DD-PBE0 on HSE06 geometries run on HfSiO4 [I41/amd], B on Si's site next to a vacancy of O, charge 0, spin 1/2, about Cs symmetry, nucleus: Si with 4 O at 1.62 to 1.63 Å, 3.6 Å from the atom with the most spin finished: integrated spin magnetization in the atom's Voronoi volume = 0.003 electrons
r2SCAN on HSE06 geometries run on HfO2 [Pca21], Sc on Hf's site, charge 0, spin 1/2, about C1 symmetry, nucleus: Sc with 7 O at 2.11 to 2.31 Å, part of the defect, 2.16 Å from the atom with the most spin (remark: a lower, rearranged state exists; the electron may be partly the host's own) finished: integrated spin magnetization in the atom's Voronoi volume = -0.012 electrons
r2SCAN on HSE06 geometries run on cubic Y2O3 [Ia-3], F on O's site next to N on O's site, charge -1, spin 1/2, about C1 symmetry, nucleus: Y with 5 O at 2.23 to 2.36 Å and 1 F at 2.32 Å, with the most spin (remark: this charge is never the stable one) finished: integrated spin magnetization in the atom's Voronoi volume = 0.142 electrons
DD-PBE0 on HSE06 geometries run on HfO4Zr [Pc], V_O–La_Hf, polar orthorhombic phase, Hf and Zr in alternate (001) planes, charge +2, spin 1/2, on the O site with 2 Hf and 1 Zr at a mean 2.11 Å, about C1 symmetry, nucleus: La with 8 O at 2.28 to 3.24 Å, part of the defect, 4.7 Å from the atom with the most spin (remark: the defect's images may have set the spin's place) finished: integrated spin magnetization in the atom's Voronoi volume = 0.011 electrons
r2SCAN on HSE06 geometries run on hexagonal La2O3, V_La–Si_La, charge -1, spin 1/2, about C1 symmetry, nucleus: Si with 4 O at 1.63 to 1.68 Å and 1 La at 3.25 Å, part of the defect, 3.85 Å from the atom with the most spin (remark: this charge is never the stable one) finished: integrated spin magnetization in the atom's Voronoi volume = 0.000 electrons
DD-PBE0 on HSE06 geometries run on diamond-cubic Ge [Fd-3m], Ag on Ge's site, at the measured lattice, charge -2, spin 1/2, about Cs symmetry, nucleus: Ge with 4 Ge at 2.44 to 2.46 Å, 2.44 Å from the atom with the most spin, mean of 2 alike (remark: probably depends on the cell's size; sensitive to the k-mesh) finished: integrated spin magnetization in the atom's Voronoi volume = 0.030 electrons
DD-PBE0 on HSE06 geometries run on 4H-CSi, Os_Si defect, 4H polytype, charge +2, spin 1, on the quasi-cubic site of Si, about C3v symmetry, nucleus: Os with 4 C at 1.94 Å, part of the defect and with the most spin finished: integrated spin magnetization in the atom's Voronoi volume = 1.127 electrons
r2SCAN on HSE06 geometries run on diamond (C), Y_C defect, charge +2, spin 3/2, about C3v symmetry, nucleus: C with 4 C at 1.52 to 1.54 Å, 3.62 Å from the atom with the most spin, mean of 3 alike (remark: the ground state is unsure) finished: integrated spin magnetization in the atom's Voronoi volume = 0.016 electrons
r2SCAN on HSE06 geometries run on alpha-Al2O3 [R-3c], Si_Al–Si_Al, charge +1, spin 1/2, about C1 symmetry, nucleus: Si with 3 O at 1.70 to 1.73 Å, part of the defect and with the most spin (remark: this charge is never the stable one) finished: integrated spin magnetization in the atom's Voronoi volume = 0.522 electrons
PBEsol on HSE06 geometries run on rutile (O2Ti), Co_Ti defect, charge -2, spin 3/2, about D2h symmetry, nucleus: Co with 6 O at 2.05 to 2.08 Å, part of the defect and with the most spin finished: integrated spin magnetization in the atom's Voronoi volume = 2.498 electrons
PBEsol on HSE06 geometries run on diamond cubic Si [Fd-3m], Sn on Si's site next to interstitial Cu, charge 0, spin 1/2, about C2v symmetry, nucleus: Sn with 4 Si at 2.53 to 2.59 Å and 1 Cu at 2.77 Å, part of the defect, 2.77 Å from the atom with the most spin (remark: probably depends on the cell's size) finished: integrated spin magnetization in the atom's Voronoi volume = 0.009 electrons
PBEsol on HSE06 geometries run on monoclinic O2Zr, Ir_Zr defect, charge +2, spin 3/2, about C1 symmetry, nucleus: Zr with 7 O at 2.04 to 2.25 Å, 3.23 Å from the atom with the most spin finished: integrated spin magnetization in the atom's Voronoi volume = 0.004 electrons
PBEsol on HSE06 geometries run on α-quartz O2Si, Zr_Si–Al_Si, charge 0, spin 1/2, about C1 symmetry, nucleus: Si with 4 O at 1.60 to 1.62 Å, 3.46 Å from the atom with the most spin (remark: HSE06, which gave the structure, may spread the hole too far) finished: integrated spin magnetization in the atom's Voronoi volume = 0.000 electrons
DD-PBE0 on HSE06 geometries run on N2OSi2 [Cmc21], Co_Si defect, charge -1, spin 2, about C1 symmetry, nucleus: Si with 1 O at 1.63 Å and 3 N at 1.68 to 1.74 Å, 3.06 Å from the atom with the most spin finished: integrated spin magnetization in the atom's Voronoi volume = 0.012 electrons
PBEsol on HSE06 geometries run on wurtzite AlN [P63mc], Ta_Al defect, charge +1, spin 1/2, about Cs symmetry, nucleus: Al with 4 N at 1.86 to 1.90 Å, 3.2 Å from the atom with the most spin, mean of 2 alike finished: integrated spin magnetization in the atom's Voronoi volume = 0.009 electrons
PBEsol on HSE06 geometries run on ZB AsGa, V_Ga–As_Ga, charge -2, spin 1/2, about Cs symmetry, nucleus: Ga with 4 As at 2.45 to 2.46 Å, 10.23 Å from the atom with the most spin, mean of 2 alike finished: integrated spin magnetization in the atom's Voronoi volume = 0.008 electrons